First-principles data

Q: What does DFT (PBE) give for the (11-20) surface of LiNbO3-type ZnSnO3 (space group R3c) (10.7 Å film)?
A: The surface energy σ is 1.19 J/m².

Q: What does DFT (LDA) give for WC-type TaC(11-20) (space group P-6m2) (thickness t = 4.5 Å) (remark: doubtful: it includes the strain energy of another functional's geometry)?
A: The surface energy σ is 3.03 J/m².
In experiments on TaC (phase not stated), the mean surface energy is 1.29 J/m² (1373 K).

Q: What does DFT (PBEsol) give for monoclinic NaLiSb$_{2}$Se$_{4}$(010) (space group Cm) (thickness t = 8.6 Å)?
A: The surface energy σ is 0.24 J/m².

Q: What does DFT (LDA) give for alpha-cristobalite SiO$_{2}$(001) (space group P4$_{1}$2$_{1}$2) (thickness t = 10.3 Å)?
A: The surface energy σ is 2.29 J/m².
Experiment gives SiO2 (amorphous) a mean surface energy of 0.26 J/m² (296 K, total surface energy, anhydrous, heat of solution).

Task: estimate the DFT (PBEsol) result for cubic Ag$_{3}$Zn(111) (space group Pm-3m) (thickness t = 9.2 Å).
Answer: surface energy σ 0.99 J/m²

Task: estimate the DFT (r2SCAN) result for trigonal CdHgTe$_{2}$(11-20) (space group P3m1) (thickness t = 9.2 Å) (remark: doubtful: it includes the strain energy of another functional's geometry).
Answer: surface energy σ 0.17 J/m²

Task: estimate the SevenNet-0 (machine-learned potential) result for C14 CaMg$_{2}$(10-10) (thickness t = 16.2 Å).
Answer: surface energy σ 0.40 J/m²

Q: What does DFT (PBE) give for hexagonal ZrSiC$_{2}$(10-10) (space group P6$_{3}$mc) (thickness t = 8.8 Å)?
A: The surface energy σ is 1.37 J/m².

Task: estimate the DFT (PBE) result for the (001) surface of rock-salt YAs (space group Fm-3m) (8.7 Å film).
Answer: surface energy σ 0.66 J/m²

Task: estimate the vdW-DF-C09 result for monoclinic Zr$_{2}$NiZnAl$_{2}$(010) (space group C2/m) (thickness t = 7.6 Å) (remark: doubtful: it includes the strain energy of another functional's geometry).
Answer: surface energy σ 2.19 J/m²

Task: estimate the PET-OMat-S (machine-learned potential) result for trigonal PbSiGe$_{2}$(11-20) (space group P3m1) (thickness t = 6.3 Å).
Answer: surface energy σ 0.49 J/m²

Task: estimate the Tersoff (force field) result for GaAs(110) (thickness t = 12.1 Å).
Answer: surface energy σ 0.92 J/m²
Measurements on it find a surface energy of 0.86 J/m² (zinc-blende, (110) face).

Q: What does DFT (LDA) give for Cs$_{2}$SnI$_{6}$ double perovskite(111) (thickness t = 20.9 Å) (remark: doubtful: it includes the strain energy of another functional's geometry)?
A: The surface energy σ is 0.09 J/m².

Task: estimate the MACE-MPA-0 (machine-learned potential) result for trigonal Hg$_{2}$SeTe(11-20) (space group P3m1) (thickness t = 9.1 Å).
Answer: surface energy σ 0.06 J/m²

Task: estimate the DFT (PBE) result for CsCl-type CsI(110) (space group Pm-3m) (thickness t = 9.6 Å) (remark: doubtful: it includes the strain energy of another functional's geometry).
Answer: surface energy σ 0.09 J/m²

Task: estimate the DFT (r2SCAN) result for orthorhombic GaAlAs$_{2}$(100) (space group Pmn2$_{1}$) (thickness t = 12.2 Å).
Answer: surface energy σ 0.79 J/m²

Task: estimate the DFT (r2SCAN) result for rhombohedral In$_{2}$NP(11-20) (space group R3m) (thickness t = 3.8 Å) (remark: doubtful: it includes the strain energy of another functional's geometry).
Answer: surface energy σ 0.54 J/m²

Q: What does DFT (PBE) give for orthorhombic TaW(100) (space group Cmmm) (thickness t = 11.2 Å) (remark: doubtful: it includes the strain energy of another functional's geometry)?
A: The surface energy σ is 3.49 J/m².

Task: estimate the DFT (LDA) result for cubic VCoSi(110) (space group F-43m) (thickness t = 7.7 Å) (remark: doubtful: it includes the strain energy of another functional's geometry).
Answer: surface energy σ 3.15 J/m²

Task: estimate the revPBE result for cubic CaCd$_{3}$(111) (space group Pm-3m) (thickness t = 10.5 Å).
Answer: surface energy σ 0.52 J/m²

Task: estimate the DFT (PBEsol) result for orthorhombic CoNiGeSi(110) (space group Pmm2) (thickness t = 6.7 Å).
Answer: surface energy σ 1.26 J/m²

Task: estimate the RPBE+D3 result for the (010) surface of Bi4S3Te3 (space group Cm) (6.3 Å film) (remark: doubtful: it includes the strain energy of another functional's geometry).
Answer: surface energy σ 0.52 J/m²

Q: What does RPBE give for the (10-10) surface of ReRu (space group R-3m) (6.3 Å film) (remark: doubtful: it includes the strain energy of another functional's geometry)?
A: The surface energy σ is 2.73 J/m².

Q: What does DFT (PBE) give for the (110) surface of ZrTiSi4 (space group F222) (4.3 Å film)?
A: The surface energy σ is 1.74 J/m².

Task: estimate the DFT (PBEsol) result for orthorhombic Mo$_{3}$Al(010) (space group Immm) (thickness t = 4.4 Å).
Answer: surface energy σ 2.61 J/m²

Q: What does PET-OMAD-S (machine-learned potential) give for hexagonal YSc(11-20) (space group P-6m2) (thickness t = 13.8 Å)?
A: The surface energy σ is 1.07 J/m².

Task: estimate the DFT (PBE) result for trigonal PbSb$_{2}$O$_{6}$(11-20) (space group P-31m) (thickness t = 8.1 Å).
Answer: surface energy σ 0.91 J/m²

Q: What does PET-OMat-S (machine-learned potential) give for marcasite FeS$_{2}$(001) (space group Pnnm) (thickness t = 5.1 Å)?
A: The surface energy σ is 1.16 J/m².

Q: What does WC give for monoclinic CoCu(001) (space group P2/m) (thickness t = 6.1 Å) (remark: doubtful: it includes the strain energy of another functional's geometry)?
A: The surface energy σ is 2.32 J/m².

Task: estimate the DFT (r2SCAN) result for tetragonal TiZrN$_{2}$(110) (space group P4/mmm) (thickness t = 8.8 Å).
Answer: surface energy σ 1.45 J/m²

Q: What does DFT (LDA) give for monoclinic Hg$_{6}$SeTe$_{5}$(010) (space group Cm) (thickness t = 6.8 Å) (remark: doubtful: it includes the strain energy of another functional's geometry)?
A: The surface energy σ is 0.28 J/m².

Q: What does DFT (r2SCAN) give for trigonal GaAlNAs(11-20) (space group P3m1) (thickness t = 8.8 Å)?
A: The surface energy σ is -0.04 J/m².